Simulation summary

Q: What does r2SCAN+rVV10 give for Sr-substituted Zn0.67Mg0.33O in the rocksalt structure (Sr cation-site fraction 16.7%) (zero stress, one Zn24Mg16Sr8O48 special quasirandom structure (SQS))?
A: The average Bader charge per Zn atom is 1.28 e, the average Bader charge per Mg atom is 1.75 e, the average Bader charge per Sr atom is 1.52 e and the average Bader charge per O atom is -1.48 e.

Task: estimate the r2SCAN+rVV10 result for Ca-substituted Zn0.67Mg0.33O in the rocksalt structure (Ca cation-site fraction 4.17%) (zero stress, one Zn30Mg16Ca2O48 special quasirandom structure (SQS)).
Answer: average Bader charge per Zn atom 1.32 e, average Bader charge per Mg atom 1.75 e, average Bader charge per Ca atom 1.50 e and average Bader charge per O atom -1.47 e

Task: estimate the r2SCAN+rVV10 result for wurtzite Zn0.67Mg0.33O with Ge on 4.17% of the cation sites and compensating vacancies on 4.17% of the cation sites (stress-free, one quasi-random Zn28Mg16Ge2O48 cell).
Answer: average Bader charge per Zn atom 1.28 e, average Bader charge per Mg atom 1.74 e, average Bader charge per Ge atom 2.43 e and average Bader charge per O atom -1.43 e

Q: What does r2SCAN+rVV10 give for zinc blende Zn0.67Mg0.33O with uncompensated vacancies on 4.17% of the O sites (stress-free, one quasi-random Zn32Mg16O46 cell)?
A: The average Bader charge per Zn atom is 1.18 e, the average Bader charge per Mg atom is 1.73 e and the average Bader charge per O atom is -1.43 e.

Q: What does r2SCAN+rVV10 give for zinc blende ZnS doped with 50% Mg on the cation sites (zero stress, one Zn24Mg24S48 special quasirandom structure (SQS))?
A: The average Bader charge per Zn atom is 0.97 e, the average Bader charge per Mg atom is 1.67 e and the average Bader charge per S atom is -1.32 e.